Simulation summary

Calculations on an O atom (bonded to 2 Ga and 1 Zn at 1.82 to 2.14 Å) in reduced-density amorphous InGaZnO₄ (ρ = 4.75 g cm⁻³) (defect-free, quenched sample 2) with r2SCAN with semicore states (remark: such values missed their lab check; a learned potential made the glass) yield a quadrupole coupling C_Q of ¹⁷O of -5.45 MHz.

Calculations on an O atom (bonded to 1 In, 1 Ga and 1 Zn; 3.05 Å from the defect) at interstitial H (charge -1; as H on metal; nearest metals Zn at 1.5 Å, Ga at 2.1 Å, In at 2.6 Å, In at 3.2 Å and Ga at 3.5 Å) in amorphous phase of In-Ga-Zn-O with 2:1:1 cation stoichiometry with r2SCAN (remark: such values missed their lab check; a learned potential made the glass; usually not the lowest form at this charge) yield a quadrupole coupling C_Q of ¹⁷O of 3.91 MHz and a field-gradient asymmetry η of 0.77.

Calculations on an O atom (bonded to 1 Ga and 2 Zn at 1.84 to 2.00 Å) in amorphous phase of In-Ga-Zn-O with 3:1:2 cation stoichiometry (defect-free, quenched sample 7) with LAK on r2SCAN geometries (remark: such values missed their lab check; a learned potential made the glass) yield a quadrupole coupling C_Q of ¹⁷O of 3.79 MHz.

With r2SCAN, we obtain for an O atom (bonded to 1 In and 2 Ga; 2.73 Å from the defect) at an O vacancy holding one H (charge -1; as H on metal; the missing O was bonded to 2 In and 2 Ga; nearest metals Ga at 2.0 Å, In at 2.2 Å, In at 2.4 Å, Ga at 2.5 Å and Ga at 3.3 Å) in amorphous In-Ga oxide (In:Ga = 3:1) (remark: such values missed their lab check; a learned potential made the glass; it may ionize in a larger cell; metals trap two of the electrons, and in HSE06 such forms are almost never as stable as charge +1; includes a lasting rearrangement of the glass) a quadrupole coupling C_Q of ¹⁷O of 3.97 MHz and a field-gradient asymmetry η of 0.42.